Simulation summary

* free film of brookite (Pbca) TiO2, with water at a chemical potential of -1.5 eV from a free molecule's energy at 0 K, from bulk and surface energies alone: r2SCAN+rVV10 (remark: this method missed its lab check; probably wrong, as the bulk phases come out in the wrong order) thickness above which it is more stable than the rutile (P42/mnm) phase (at that phase's density) 5.9 nm